Simulation summary

GGA-PBEsol predicts that NiYGe2 [R-3m] has a bulk modulus of 113 GPa.
GGA-PBEsol predicts that Ba4Zn4SiGePb2 [Imm2] has a bulk modulus of 41 GPa.
PET-OMAD-S (machine-learned potential) predicts that Mg4SSeTe2 [P3m1] has a bulk modulus of 41 GPa.
GGA-PBEsol predicts that PdMo2Ti3 [P4/mmm] has a bulk modulus of 182 GPa.
GGA-PBEsol predicts that GaAgGeO4 [I-4] has a bulk modulus of 73 GPa.
GGA-PBEsol gives GaAl3Ca6As8 [P1] a bulk modulus of 53 GPa.
GGA-PBEsol predicts that MoSiSb [P4/nmm] has a bulk modulus of 150 GPa.
GGA-PBEsol predicts that ZnBeSi2SbP3 [P1] has a bulk modulus of 84 GPa.